Crystal; Symmetry; Case; Method; Remark; net magnetization [Bohr magnetons per atom]; measured
tetragonal Pt4Cr; I4/m; -; MS0; not the ground state; 0.53; -
tetragonal ordered Fe3Sn0.5Ge0.5; P4/mmm; -; r²SCAN; -; 1.98; -
cubic AlFe3; Fm-3m; -; DFT-LDA; -; 0.77; saturation moment per atom = 1.3 μB
Cu2Sb-type MnAlGe; P4/nmm; at 20 GPa; PBEsol+SOC; -; 0.63; MnAlGe (Cu2Sb type, P4/nmm) at ambient pressure: saturation moment per atom = 0.567 μB (spontaneous moment)
tetragonal Pt2MnSc; I4/mmm; -; HSE; -; 1.15; -
L10 FeNi; P4/mmm; uniaxial strain ε = +3% along [100]; TPSS; -; 1.64; unstrained Fe0.5Ni0.5 (alloy, Fm-3m): saturation moment per atom = 1.56 μB (single crystal, 300 K, disordered, volume magnetization)
tetragonal RhCo4; I4/m; +2% isotropic strain within the (001) plane; GGA-PBEsol; -; 1.51; -
tetragonal AuCo2Hf; P4/mmm; -; rVV10; -; 0.22; -